V_O with added H near the a-Al2O3/a-SiO2 interface, depth in a-Al2O3 = 5.2 Å, relative to interface 1
functional: TASK
remark: one site in one model; the passivant doesn't stay bonded at the defect; includes a wider rearrangement of the stack; its depth differs with its charge; the same calculation in HSE06 missed its lab check
+3/+1 trap level above the valence band edge of amorphous Al2O3: 2.70 eV